Computed values

* GaN with SiO2 films on its polar faces, Ga atom (bonded to 2 N at 1.86 to 1.88 Å and 1 O at 1.91 Å; 1.8 Å from the defect's centre; 1.0 Å into the GaN from the interface at the Ga face (0001) of GaN) at an N vacancy (charge +3; 1.3 Å into the GaN from the interface at the Ga face (0001) of GaN) in a stack: PBEsol ΔSCF on HSE06 geometries (remark: atoms' shifts narrowly missed their lab check; one small model of the interface; includes a wider rearrangement of the stack; atoms move off their sites; a final state kept from drawing electrons into an empty level) Ga 2p chemical shift due to final-state effects, relative to the same atom in the defect-free system -0.12 eV
* Sn_6 cluster on monolayer MoTe2, putative global minimum, unreacted with the surface: r2SCAN+rVV10 (remark: this method missed its lab check) average adatom–adatom binding energy per atom of the cluster, isolated-adatom reference (positive = attractive) 1.60 eV, dissociation energy for loss of one atom as an isolated adatom 2.29 eV, E_b = (E_slab + n E_atom − E_cluster/slab)/n 2.80 eV, binding energy relative to separate adsorbed clusters of 4 and 2 atoms (positive if bound) 2.68 eV, binding energy relative to separate adsorbed clusters of 3 and 3 atoms (positive if bound) 2.65 eV
* fluorinated wurtzite ZnO(10-10), with 11.9 F per nm², surface Zn atom (bonded to 2 F and 2 O, and to F of the adsorbate; 1.3 Å below the adsorbate-free surface's top heavy atom) beside reacted XeF2 (split into FXe (on O) and F (on Zn)), coverage 0.75 per nm²: r2SCAN+rVV10 (remark: the surface is metastable, as it has a lower form; other products may be lower) smallest bond length d(Zn–F) 1.95 Å, Zn-F bond length (max) 1.97 Å, smallest bond length d(Zn–O) 2.12 Å, Zn-O bond length (max) 2.19 Å, Zn(surface)-F(adsorbate) bond distance 2.08 Å
* post-reaction complex for the gas-phase ligand metathesis MoBr4 + Al(CH3)3 → Mo(CH3)Br3 + Al(CH3)2Br, total spin 1: PBE0-D3(BJ)//ωB97X-D3(BJ) (remark: not checked against measurements) enthalpy relative to the separated reactants at 298 K -131.8 kJ/mol
* Ga vacancy near the HfO2/GaN(0001) interface, interface 2: N-polar GaN(000-1) against HfO2, site 1.6 Å into GaN with 4 N neighbours: TASK (remark: one site in one model; a metastable level in HSE06; the defect moves or rebonds away from this site; includes a wider rearrangement of the stack; not converged with the cell's size; the same calculation in HSE06 missed its lab check) defect transition level (+4/+3) above E_V of GaN 0.01 eV
* hydroxylated β-Ga2O3(010) at a terminal OH coverage of 5.8 nm⁻² and a bridging OH coverage of 5.8 nm⁻², Ga atom (in C2H6GaO3; bonded to O and C, and to 2 O of the surface) of the adsorbed product of the step O-GaMe2* + O3 → O-GaMe(OOOMe)* (earlier: GaMe3 binds at O-H and loses Me as CH4), adsorbed at an areal density of 0.73/nm²: r2SCAN on r2SCAN+rVV10 geometries (remark: the product may have lower forms) atoms-in-molecules (AIM) charge on Ga in the ground state 1.69 e, Ga Bader charge (core-hole state, incl. hole charge) 2.04 e, extra electrons in the adsorbate's Bader volumes with the core hole relative to the ground state (overestimate of charge transfer) 0.32
* aqueous-phase reaction of the OH⁻ anion with the cyclic silicon nitride cluster Si(NH2)2NH(SiH2NH)3 that breaks the Si–N bond of Si(NH2)2-NH, 3 additional explicit water molecules, 1 M etchant, associative mechanism: PBE0-D3(BJ)/SMD//B3LYP-D4 (remark: this method missed its lab check; ωB97M-V's Si-N barriers are far below those from measured etch rates) Gibbs energy of activation at 25 °C taken as the largest increase from the reactants or any preceding minimum 69.0 kJ/mol, log10 k (Eyring, per bond, k in s⁻¹, 25 °C, 1 M etchant) 0.7
* Ga vacancy (V_Ga) near the Al2O3/Ga-terminated GaAs(001) interface, 6.1 Å into the GaAs from interface 1, the upper cation-terminated (001) face of GaAs against Al2O3, at a site bonded to 4 As, Fermi level at the VBM of GaAs, against α-Ga: r2SCAN (remark: one site in one model; not converged with the cell's size; not checked against measurements) formation energy (q = -2) 3.93 eV, formation energy (q = -3) 4.46 eV
* gas-to-solid reaction forming one MoSi2(s) from MoI4(g) and 4 SiH4(g), with 2 SiI2(g) and 8 H2(g) as by-products: optB88-vdW//rev-vdW-DF2 (remark: this method missed its lab check, putting depositions too far uphill) ΔE_elec of reaction -0.35 eV, ΔG at 200 °C with each gas at 1 bar -3.32 eV, ΔG at 300 °C with each gas at 1 bar -3.87 eV, ΔG at 400 °C with each gas at 1 bar -4.44 eV
* niobium nitride Nb4N3 (I4/mmm), Cl interstitial, Cl at its preferred site, with 6 Nb and 12 N in its coordination shell: r2SCAN (remark: rough, from a coarse k-mesh) relaxation volume 13.9 Å³
* tantalum nitride Ta4N3 (I4/mmm), Ge interstitial, ordered-vacancy NaCl-type structure: optB86b-vdW on r2SCAN geometries (remark: not checked against measurements) heat of solution of Ge from bulk germanium 4.18 eV
* reaction Ti(N(CH3)2)4* → Ti(N(CH3)2)3* + N(CH3)2* on Si/Ti-terminated C54-TiSi2(131) (axes a < b < c): harmonic transition-state theory on r2SCAN+rVV10//rev-vdW-DF2 (remark: the same calculation in rev-vdW-DF2 missed its lab check on barriers; no saddle, as the path falls straight to the products) log10 k_fwd (s⁻¹) at 200 °C 11.9, log10 k_fwd (s⁻¹) at 300 °C 12.3, log10 k_fwd (s⁻¹) at 400 °C 12.6, log10(k_rev/s⁻¹) at 300 °C, per site at unit coverages -4.9, log₁₀ of the surface reaction probability per collision from the gas phase at 300 °C 0.0
* short-circuited Ru(0001)/ZrO2(111)/Ru(0001) capacitor with a polar Pca2_1 film, 6 cation planes thick, hcp Ru strained to fit the film, abrupt single-domain model, polarization counted from cubic fluorite, with 1/2 H added for each outermost cation at its top interface, polarized toward the top interface: PBEsol with a finer k-mesh on r2SCAN+rVV10 geometries (remark: the same calculation in HSE06 missed its lab check) φ_Bn at the interface where P points from the electrode into the film 1.39 eV, electron injection barrier at the electrode to which the polarization points 1.47 eV, Φ_p (P pointing away from the interface) 2.45 eV, p-type Schottky barrier with polarisation pointing towards the interface 2.37 eV
* alpha-Al2O3, complex of a F substitutional on O and a Cl substitutional on O, charge-state-specific ground-state geometry: DD-r2SCAN (remark: not checked against measurements) lowest of the three principal elastic dipole components, charge -2, Fermi level pinned to the VBM (positive = lattice dilation) 24.5 eV, median eigenvalue of P_ij for q = -2 and E_F = E_v (positive = lattice expansion) 48.2 eV, highest elastic dipole principal value for the defect with charge -2, Fermi level at the top of the valence band (expansion positive) 71.4 eV
* cubic GaAs, Pt substitutional on Ga, q = -2, S = 1/2, approximate Cs symmetry: PBEsol on HSE06 geometries total spin population on the As atoms 0.48 electrons, total spin population on the Ga atoms 0.19 electrons, total spin population on the Pt atoms 0.33 electrons
* α-cristobalite SiO2(101) with 2.4 OSiMe3 and 2.4 OH per nm², surface Si atom (bonded to O and 2 C, and to Si of the adsorbate; 1.4 Å below the adsorbate-free surface's top heavy atom) beside reacted SiCl2 (turned into CH3Cl2Si (with CH3 from the slab, on Si)), coverage 0.61 per nm²: r2SCAN on r2SCAN+rVV10 geometries (remark: one of several forms of this termination; other products may be lower) atoms-in-molecules (AIM) charge on Si in the ground state 2.46 e, Si Bader charge (core-hole state, incl. hole charge) 1.34 e
* oxygen vacancy with 2 incorporated fluorine atoms near the interface of amorphous HfO2 on amorphous In2O3, a-In2O3 side of interface 1, d = 1.3 Å: r2SCAN (remark: one site in one model; a nearby site is lower; a lower state of another sort isn't counted; a lower structure may be missing; not checked against measurements) E_B (bound if positive) relative to 2 separate interstitial F atoms at 5.8 Å in a-In2O3, for E_F = E_VBM(a-In2O3) 1.23 eV
* PbF2(111) in the β phase, reaction Pb* + 2 F* + 2 Si(CH3)3(OCH3)(g) → Pb vacancy + Pb(OCH3)2(g) + 2 SiF(CH3)3(g) at a top Pb atom (originally bonded to 7 F), cell area 1.35 nm²: r2SCAN+rVV10 (remark: this method missed its lab check on which materials etch; may include a rearrangement of the surface; the vacancy's form may be peculiar to r2SCAN+rVV10) overall reaction energy, normalized per atom removed 2.74 eV
* GaN(0001), with three F for every four top Ga atoms, after replacing 3.8 N per nm² by 3 F each, 1.05 nm² cell: r2SCAN+rVV10 (remark: a rebuilt layer, which a real surface needn't reach; the polar slab has an unscreened field) avg. Bader charge of added F (bonded to 2 Ga, ≥1 of them > 0.6 Å above it) -0.77 e, d_avg(F–Ga) for introduced F bound to 2 Ga (the highest of them more than 0.6 Å above that F) 1.935 Å
* N2O(ads) → N2(ads) + O(ads) on Me-amd-precovered (3.1 nm⁻²) Ru(0001), 1.59 nm² cell, Me-amd: N,N'-dimethylacetamidinate: optB88-vdW//rev-vdW-DF2 (remark: the same calculation in rev-vdW-DF2 missed its lab check on clean surfaces' barriers; the saddle has no imaginary mode on a rigid slab; the saddle is mainly another motion than the bond's breaking) activation energy from the adsorbed reactant 0.13 eV, activation barrier for the back reaction starting from separately adsorbed products 3.10 eV, E_TS − E(gas-phase reactant) -1.08 eV
* single Zn adatom at a type-A step edge (square microfacet) of Ag(111): transition-state theory on r2SCAN+rVV10 (remark: this method missed its lab check on barriers; only a scale, as the barrier is under 3 kT) on-terrace surface-diffusion hopping rate per path at 25 °C 1e+11 s⁻¹, on-terrace surface-diffusion hopping rate per path at 100 °C 1.8e+11 s⁻¹, on-terrace surface-diffusion hopping rate per path at 250 °C 3.3e+11 s⁻¹, on-terrace surface-diffusion hopping rate per path at 400 °C 4.7e+11 s⁻¹
* single Bi adatom at a type-A step edge (square microfacet) of Au(111): transition-state theory on r2SCAN+rVV10 (remark: this method missed its lab check on barriers) hopping rate per path for step descent at 25 °C 19000 s⁻¹, hopping rate per path for step descent at 100 °C 760000 s⁻¹, hopping rate per path for step descent at 250 °C 4.9e+07 s⁻¹, hopping rate per path for step descent at 400 °C 5e+08 s⁻¹
* GaAlAs2 (P-4m2) with Te on 6.25% of the As sites (1.4×10²¹ cm⁻³), ordered alloy, periodic array of neutral dopants, at the undoped r2SCAN lattice, no spin-orbit coupling: LAK on r2SCAN geometries (remark: the same calculation in HSE06 missed its lab check) computed bandgap shift upon doping, measured between the host-like band edges 0.019 eV
* scission of the Si-N bond of Si(NH2)2F-NHSiH3 (a Si3N4 model cluster) by HF2⁻ in aqueous solution, 6 additional explicit water molecules, 1 M etchant, associative mechanism: ωB97M-V/SMD//B3LYP-D4 (remark: this method missed its lab check) electronic energy change from the isolated reactants to intermediate 3 (adduct) -130.7 kJ/mol, E(TS4) − E(separated reactants), 2 H transfers -80.1 kJ/mol, electronic energy change from the separate reactants to the fourth intermediate (adduct) -102.4 kJ/mol, electronic energy of the fifth transition state (Si–N bond breaking) relative to the isolated reactants -78.1 kJ/mol
* aqueous oxidation of the Ge-H bond of GeH2(GeH3)-H (a cluster model of germanium) by peracetic acid with HF, microsolvated by 3 additional waters, 1 M etchant with its components preassociated, oxidation in a single step: LC-ωPBE-D3(BJ)/SMD//B3LYP-D4 (remark: this method missed its lab check) Gibbs free energy of the reactant complex relative to the separated reactants at 25 °C 22.6 kJ/mol, Gibbs energy barrier at 25 °C measured from the free reactants (Ge-H and O-O bond scission, Ge-O and H-O bond formation, transfer of 2 H) 147.9 kJ/mol, G_rel of the product complex (25 °C, reference: infinitely separated reactants) -360.1 kJ/mol
* H3PO4-mediated Si–O bond scission in the SiO2 model cluster Si(OH)F2-OSiH3 in water, 6 additional explicit water molecules, 1 M etchant, associative mechanism: r2SCAN-D4/SMD//B3LYP-D4 (remark: this method missed its lab check; the change with temperature is unreliable) log10 k (Eyring, per bond, k in s⁻¹, 80 °C, 1 M etchant) 3.9, log10 k (Eyring, per bond, k in s⁻¹, 160 °C, 1 M etchant) 3.6
* third intermediate in the aqueous cleavage of the Si-C bond of Si(OH)F2-CH3 (a cluster model of a low-k organosilicate) by F⁻ with NH4⁺, 3 further explicit waters, etchant at 1 mol/L, its parts already together, associative path; at this point: adduct: B3LYP-D4/C-PCM interatomic distance r(Si-C) for the bond to the departing group 1.900 Å
* ordered Hf0.5Zr0.5O2 (Pc), complex of a W substitutional on Hf and a Ga substitutional on Hf, ordered alloy, lowest-energy configuration for each charge state: HSE06 (remark: not checked against measurements) lowest of the three principal elastic dipole components, charge +1, Fermi level pinned to the VBM (positive = lattice dilation) -13.4 eV, median eigenvalue of P_ij for q = +1 and E_F = E_v (positive = lattice expansion) -11.4 eV, highest elastic dipole principal value for the defect with charge +1, Fermi level at the top of the valence band (expansion positive) 1.2 eV
* clean GaP(001)-2×4 with mixed dimers, reaction Ga(C2H5)3(g) → Ga(C2H5)2* + C2H5* (dissociative adsorption; Ga(C2H5)2 goes to the P atom and C2H5 to the Ga atom) at the two atoms of one dimer (bare Ga and bare P), 2.36 nm² cell: transition-state theory on ωB97M-V//r2SCAN+rVV10 (remark: r2SCAN+rVV10 missed its lab check on barriers) common logarithm of the rate constant in s⁻¹ for the adsorbed reactant to cross the barrier at 400 °C 9.3, common logarithm of the rate constant in s⁻¹ for the adsorbed reactant to cross the barrier at 550 °C 10.0, common logarithm of the rate constant in s⁻¹ for the adsorbed reactant to cross the barrier at 700 °C 10.5
* gaseous Te(SiH3)Cl, name: chloro(silyl)tellurium: binary-encounter-Bethe (BEB) theory on G0W0 levels//ωB97X-D3(BJ) (remark: this method missed its lab check) maximum total electron-impact ionization cross section 13.8 Å²
* F-covered Ta(110) (3.3 F atoms per nm² on the terrace), etch step *TaOF + *F → TaOF2(g) (the Ta is an adatom, and takes F from the terrace), cell area 1.23 nm²: rev-vdW-DF2//r2SCAN+rVV10 (remark: not checked against measurements; the open-shell product is less sure) E_des of the product from its lowest-energy adsorbed state found 4.37 eV
* a single Si adatom on Si(100)-(2×1), with one Cl on each dimer atom: r2SCAN+rVV10 (remark: not checked against measurements; a lower site may have been missed; one such structure, met by chance) adsorption energy from the free atom, once it has entered or rearranged the surface -2.806 eV